{"compound": "α-cristobalite SiO2(101) with 4.9 single silanols per nm²", "system": "C atom (in C8H21HfN2; bonded to 2 H, N and C; C-N 1.45 Å, C-C 1.53 Å) of the adsorbed product of the step O-Hf(NEt2)3* → O-HfH(NEt2)2* + EtN=CHMe (earlier: Hf(NEt2)4 binds at O-H and loses NEt2 as HNEt2), coverage 0.61 per nm²", "method": "r²SCAN ΔSCF on r²SCAN+rVV10 geometries", "remark": "its lab check passed, but had no case like this; the product may have lower forms", "C 1s BE (vs. E_vac of the adsorbate-free surface, one-point calibration to experiment) [eV]": 291.21}
{"compound": "monoclinic HfO2", "system": "O_i, spin magnetic moments of 0 and 1 μB in charge states +2 and +1, respectively", "method": "HISS", "remark": "a lower electronic state was found; the host also self-traps holes; such values missed their lab check", "optical ionization energy (vertical) for hole detrapping from charge +2 [eV]": 5.99}
{"compound": "amorphous InGaZnO4 generated with a cooling rate of 3 K/ps", "system": "Ga atom (bonded to 4 O; 3.85 Å from the defect) at an O vacancy holding one H (charge -1; as H on metal; the missing O was bonded to 2 In and 1 Ga; nearest metals Ga at 1.5 Å, In at 1.8 Å, In at 2.3 Å, Zn at 3.1 Å and Zn at 3.2 Å)", "method": "HSE06 on r²SCAN geometries", "remark": "such values missed their lab check; a learned potential made the glass; it may ionize in a larger cell; metals trap two of the electrons, and in HSE06 such forms are almost never as stable as charge +1", "⁷¹Ga C_Q [MHz]": 24.1}
{"compound": "the reaction Mo(PF3)3* → Mo(PF3)2* + PF3* on Mo(110)", "method": "optB88-vdW//rev-vdW-DF2", "remark": "this method puts whole depositions too far uphill", "ΔE_rxn (species adsorbed separately) [eV]": -0.91}
{"compound": "conversion of adsorbed CH2CHO and adsorbed oxygen into adsorbed CH2CO and adsorbed OH on Ru(0001)", "method": "RPBE//rev-vdW-DF2", "remark": "not checked against measurements", "ΔE_rxn (species adsorbed separately) [eV]": 0.34}
{"compound": "c-Si", "system": "Cu_Si, charge -2, spin 1/2, about Cs symmetry, nucleus: Si with 4 Si at 2.36 to 2.37 Å, 3.94 Å from the atom with the most spin, mean of 2 alike", "method": "r²SCAN on HSE06 geometries", "atomic spin population (Voronoi partitioning) [electrons]": 0.028}